{"compound": "Sr₂NiPdP₂", "space_group": "P6̄m2, no. 187", "method": "r2SCAN", "mean atomic volume [A^3/atom]": 21}
{"compound": "Sc₃Fe", "space_group": "Pnma, no. 62", "method": "r2SCAN", "(ρλ)_max (worst transport axis) [×10⁻¹⁶ Ω m²]": 72.0}
{"compound": "Pt₂FeGe", "space_group": "Fmmm, no. 69", "method": "r2SCAN", "largest sphere-integrated spin magnetisation [μB]": 3.00}
{"compound": "La2RhIrGe4", "space_group": "Amm2", "method": "r2SCAN", "ε_2 at 3 eV excluding the intraband (Drude) term": 9.8, "ε_2 at 5 eV excluding the intraband (Drude) term": 9.3}
{"compound": "CaSc2O4", "space_group": "Fd-3m", "method": "r2SCAN", "Pugh's ratio B/G": 2.80, "longitudinal sound velocity [km s⁻¹]": 7.88, "v_t [km s⁻¹]": 3.87, "mean acoustic wave velocity [km s⁻¹]": 4.35, "Θ_D [K]": 546, "glass limit of κ_lat [W/(m K)]": 1.5}
{"compound": "C₁₂H₁₂NaO₁₂Y", "space_group": "C222₁, no. 20", "method": "r2SCAN+rVV10 shifted to the HSE06 gap", "refractive index n (λ → ∞)": 1.68, "ion-clamped dielectric constant": 2.82, "589 nm refractive index": 1.71, "birefringence Δn at long wavelengths": 0.205, "589 nm birefringence": 0.243, "Abbe's number": 25}
{"compound": "SrHfAs2", "space_group": "R3m", "method": "r2SCAN+rVV10", "(ρλ)_max (worst transport axis) [×10⁻¹⁶ Ω m²]": 183}
{"compound": "Mg₂Pd₄GaSn", "space_group": "R3̄m, no. 166", "method": "r2SCAN", "wavelength of the reflectance dip [nm]": 460, "minimum reflectance of the dip [%]": 20}
{"compound": "Ti2CoPdCu2Al2", "space_group": "P-4m2", "method": "r2SCAN", "remark": "metallic, and in good metals electrons carry most of the heat", "Pugh's ratio B/G": 2.27, "longitudinal sound velocity [km s⁻¹]": 6.09, "v_t [km s⁻¹]": 3.21, "mean acoustic wave velocity [km s⁻¹]": 3.59, "Θ_D [K]": 448, "glass limit of κ_lat [W/(m K)]": 1.2}
{"compound": "Nb₂IrZn", "space_group": "Pmmm, no. 47", "method": "r2SCAN", "magnitude of C_Q(Zn) [MHz]": 11.1, "highest nuclear quadrupole resonance frequency of zinc [MHz]": 3.19}
{"compound": "MgCo6GaC2", "space_group": "Fm-3m", "method": "r2SCAN", "remark": "metallic, and in good metals electrons carry most of the heat", "Pugh's ratio B/G": 2.09, "longitudinal sound velocity [km s⁻¹]": 6.73, "v_t [km s⁻¹]": 3.64, "mean acoustic wave velocity [km s⁻¹]": 4.06, "Θ_D [K]": 552, "glass limit of κ_lat [W/(m K)]": 1.6}
{"compound": "Na4PbSi2S6", "space_group": "C2", "method": "r2SCAN", "E_hull [meV per atom]": 0.0, "energy of cohesion [eV atom⁻¹]": 3.77, "density [g/cc]": 3.15, "formation energy with SOC [eV atom⁻¹]": -1.118}
{"compound": "Ti₂MnFe₃", "space_group": "R3̄m, no. 166", "method": "r2SCAN", "real part ε_1 of the complex permittivity for 633 nm light": -4.8, "dielectric loss factor ε″ at 633 nm wavelength": 33}
{"compound": "HgCoPuO6", "space_group": "P-31c", "method": "r2SCAN+U", "valence-band separation E_v1 − E_v2 within the VBM spin channel [eV]": 0.00}
{"compound": "Sc₆CoIn₂", "space_group": "P6̄2m, no. 189", "method": "r2SCAN", "d(log moment)/d(log volume)": 0.33, "B [GPa]": 71.7}
{"compound": "SnGe₂Se₆", "space_group": "C2/c, no. 15", "method": "r2SCAN+rVV10", "electron effective mass at 8° from the normal to the bc plane [m_e]": 0.32, "b-axis electron effective mass [m_e]": 0.44, "conduction-band effective mass at 8° from the c axis [m_e]": 0.49}